Calculated properties

NiGa (C2/m) by r2SCAN → mean Ni Bader volume 12.2 Å3, mean Ga Bader volume 13.3 Å3
C6H4N2S4 (P21/c, monoclinic) by r2SCAN+rVV10 → mean C Bader volume 10.7 Å3, mean H Bader volume 5.7 Å3, mean N Bader volume 14.3 Å3, mean S Bader volume 23.8 Å3
Tc8N (P-3m1, trigonal) by r2SCAN → mean Tc Bader volume 14.1 Å3, mean N Bader volume 7.5 Å3
BiIrBa2N (P4/mmm, tetragonal) by r2SCAN+rVV10 → mean Ba Bader volume 26.8 Å3, mean Ir Bader volume 28.6 Å3, mean Bi Bader volume 43.4 Å3, mean N Bader volume 13.5 Å3
Os2Sm3O10 (P-1, triclinic) by r2SCAN → mean Sm Bader volume 15.0 Å3, mean Os Bader volume 9.8 Å3, mean O Bader volume 12.1 Å3
Li2Se2O7 (Pnma, orthorhombic) by r2SCAN → mean Li Bader volume 3.2 Å3, mean Se Bader volume 8.5 Å3, mean O Bader volume 17.6 Å3
C18H32Cl2N2O4 (P-1, triclinic) by r2SCAN+rVV10 → mean C Bader volume 8.7 Å3, mean H Bader volume 5.9 Å3, mean O Bader volume 16.0 Å3, mean N Bader volume 8.4 Å3, mean Cl Bader volume 29.8 Å3
C13H6Br2ClN2O3Re (P-1, triclinic) by r2SCAN+rVV10 → mean Re Bader volume 13.7 Å3, mean C Bader volume 9.9 Å3, mean O Bader volume 19.9 Å3, mean N Bader volume 12.2 Å3, mean H Bader volume 6.0 Å3, mean Br Bader volume 36.3 Å3
CaLaAsS (R3m) by r2SCAN+rVV10 → mean Ca Bader volume 14.2 Å3, mean La Bader volume 22.1 Å3, mean As Bader volume 37.0 Å3, mean S Bader volume 33.1 Å3
Mg2FeIrGe2 (Ibam) by r2SCAN → mean Mg Bader volume 6.3 Å3, mean Fe Bader volume 13.4 Å3, mean Ir Bader volume 22.2 Å3, mean Ge Bader volume 25.9 Å3
GaRuMg2Ba (P4/mmm, tetragonal) by r2SCAN → mean Ba Bader volume 30.3 Å3, mean Mg Bader volume 11.2 Å3, mean Ru Bader volume 47.4 Å3, mean Ga Bader volume 26.5 Å3
C8H10FeO4 (P-1) by r2SCAN+rVV10 → mean Fe Bader volume 9.9 Å3, mean H Bader volume 6.7 Å3, mean C Bader volume 7.1 Å3, mean O Bader volume 15.6 Å3